Compound  Symmetry  Theory  Spin magnetisation [T]
Fe2TiSn  P4/mmm  r2SCAN + spin-orbit coupling  0.80
GdLiRb$_2$F$_6$  Fm$\bar{3}$m  r2SCAN + spin-orbit coupling  0.51
Fe$_4$Mo  I4/mmm  r2SCAN + spin-orbit coupling  1.75
Cu$_4$Co$_3$Zr$_2$  Fmmm  r2SCAN + spin-orbit coupling  0.35